Benchmark for Cu4GeS4 (P21/c)

### Density
| source | value | notes |
|---|---|---|
| DFT-r2SCAN | 4.83 g/cm³ | calculated |
| DFT-HSE06 | 4.64 g/cm³ | calculated |
| r²SCAN+rVV10 | 4.91 g/cm³ | calculated |
| experiment | 4.789 g/cm³ | single crystal, calculated from X-ray cell |